DFT results

Within HISS, the ordered Sc₀.₅In₀.₅N (112̄0) surface in P3m1 (7.1 Å thick film) is found to have an ionization potential (IP) of 5.44 eV.

the AgCu₂PSe₄ (100) surface in I4̄2m (14.3 Å thick film) was studied in HSE06, where its ionization potential (IP) equals 5.99 eV.

the InGaNAs (110) surface in Pmc2₁ (16.4 Å thick film) was studied in LDA, where its ionization potential (IP) equals 5.21 eV.

Within r2SCAN+D3(BJ), a sheet of MgPbBr4 in P2/m (1 layer) is found to have an ionization potential (IP) of 6.90 eV.

The (11-20) surface of CaMg2AsSb in P3m1 (9.0 Å film) was studied in r²SCAN, where its ionization potential (IP) equals 4.54 eV.

the Cd₃Zn₂S₃Te₂ (100) surface in I4̄m2 (6.3 Å thick film) was studied in r²SCAN, where its ionization potential (IP) equals 5.35 eV.

A sheet of Sb2S2Te in R3m (2 layers) was studied in PBEsol+D3(BJ) (remark: doubtful), where its ionization potential (IP) equals 4.20 eV.

Within HSE12s, the (100) surface of Sr2ZnWO6 in I4/m (11.1 Å film) is found to have an ionization potential (IP) of 6.79 eV.